Calculated properties

According to r2SCAN, a Sc_Hf-Sr_Hf pair in ordered Hf0.5Zr0.5O2 (space group Pc, #7) (an ordered alloy, in its lowest form at each charge) (remark: the pair may not be bound; not checked against measurements) has a lowest principal value of the elastic dipole (positive if it expands the crystal) (charge -3, Fermi level at the valence band top) of 14.1 eV, a middle principal value of the elastic dipole (positive if it expands the crystal) (charge -3, Fermi level at the valence band top) of 24.4 eV and a highest principal value of the elastic dipole (positive if it expands the crystal) (charge -3, Fermi level at the valence band top) of 30.4 eV.